DFT results

| Compound | Symmetry | Case | lab value | Functional | Remark | Result |
|---|---|---|---|---|---|---|
| wurtzite ZnSe | No. 186 | (11-20) face, thickness t = 6.0 Å | ZnSe (F-43m): electron affinity = 3.9 eV | r2SCAN | - | conduction band minimum below the vacuum level 3.37 eV |
| Sn2STe | No. 166 | P_{S} defect, 1 in every 7 substituted | - | PBE | - | calculated largest energy gap near the Fermi level 0.225 eV; calculated E_gap (HOMO-LUMO) 0.000 eV |
| MoGeSi | P21/m | (010) surface, 6.8 Å film | - | PBE | - | average nearest-neighbor distance 2.515 Å; film thickness t from the outermost nuclear positions 5.511 Å; shortest interatomic contact 2.433 Å |
| TlMoCs2F6 | No. 225 | (110) face, thickness t = 13.5 Å | - | r2SCAN | - | E_vac − E_VBM 3.54 eV |
| ZnMg2O3 | No. 11 | - | - | rigid-ion Morse (force field) | - | cell volume per atom 9.4 Å3/atom |
| GeSb2SeTe3 | No. 160 | two-dimensional crystal, 1L | - | rev-vdW-DF2 | doubtful | conduction band minimum below the vacuum level 5.27 eV |
| GeSi2 | No. 12 | V_{Ge}[0] defect, Si-rich case, periodic cell with 36 atoms | - | MACE-MPA-0 (machine-learned potential) | - | defect formation enthalpy ΔH_f 2.57 eV |
| CaZrGa2Pb2 | Amm2 | (010) surface, 8.7 Å film | - | PBE | - | surface energy per unit area 0.63 J/m² |